Calculated properties

Compound & Space group & Theory & Energy relative to the wurtzite structure [meV/atom] \\
\hline
cubic AlN & F-43m & MEAM (force field) & 29.97 \\